According to DFT-r2SCAN, an O vacancy holding one H (charge 0; as H on metal; the missing O was bonded to 1 In and 2 Ga; nearest metals Ga at 1.9 Å, In at 2.6 Å, Ga at 2.7 Å, In at 3.0 Å and In at 3.6 Å) in In-Ga-Zn oxide (amorphous, 1:2:1 metal atomic ratio) (remark: not checked against measurements; a learned potential made the glass; this form is never the stable one in HSE06) has a second-moment width √M2 of the full In, Ga and H ESR hyperfine envelope of 760.4 mT, a square root of the second central moment of the full EPR spectrum due to In, Ga and H hyperfine interactions without the nucleus contributing most of 12.0 mT and a participation ratio P of the spin distribution (~170-atom cell, whole cell = 1) of 0.025.
At the RPBE + Boltzmann transport level, D8m pentatungsten trisilicide (remark: the same calculation in r2SCAN missed its lab check; the mean free path is too short for Boltzmann transport to be reliable) shows a phonon-limited electrical resistivity along a at 295 K of 52.7 μΩ-cm, an electron-phonon resistivity at 295 K along [001] of 63.7 μΩ-cm and a ρph,avg at 295 K (average over directions) of 55.9 μΩ-cm.